DFT results

compound	symmetry	functional	result	experiment
ordered HgTa0.5Nb0.5HS2	P3m1	r2SCAN+rVV10	mass density 7.66 g/cc; formation energy ΔEcp relative to the most competing phases 13 meV/atom; cohesive energy of the solid 4.15 eV atom⁻¹	-
Ge5 O4 Rb20	I222	r2SCAN	mass density 2.01 g/cc; formation energy ΔEcp relative to the most competing phases 46 meV/atom; cohesive energy of the solid 2.15 eV atom⁻¹; total density of states (TDOS) at EF 0.37 per eV per atom	-
ordered ZrAs0.5P0.5	P63/mmc	r2SCAN	mass density 6.15 g/cc; formation energy ΔEcp relative to the most competing phases -38 meV/atom; cohesive energy of the solid 5.90 eV atom⁻¹; total density of states (TDOS) at EF 0.27 per eV per atom	-
Hf1 Si1 Te1	P4/nmm	r2SCAN+rVV10	mass density 8.35 g/cc; formation energy ΔEcp relative to the most competing phases -23 meV/atom; cohesive energy of the solid 5.48 eV atom⁻¹; total density of states (TDOS) at EF 0.21 per eV per atom	density 8.47 g/cm³ (calculated from lattice parameters)
Bi1 Hg1 Se1	P-3m1	r2SCAN+rVV10	mass density 8.37 g/cc; formation energy ΔEcp relative to the most competing phases 182 meV/atom; cohesive energy of the solid 2.06 eV atom⁻¹; total density of states (TDOS) at EF 0.09 per eV per atom	-
Zr2BeP2	P63/mmc	r2SCAN	mass density 5.40 g/cc; formation energy ΔEcp relative to the most competing phases 110 meV/atom; cohesive energy of the solid 5.53 eV atom⁻¹; total density of states (TDOS) at EF 0.24 per eV per atom	-
Co1 Os1 Re3	Pmma	r2SCAN	mass density 19.51 g/cc; cohesive energy of the solid 7.10 eV atom⁻¹; total density of states (TDOS) at EF 0.56 per eV per atom	-
Bi1 K2 Ni3 O8	P21/c	r2SCAN+U	mass density 4.97 g/cc; formation energy ΔEcp relative to the most competing phases 48 meV/atom	-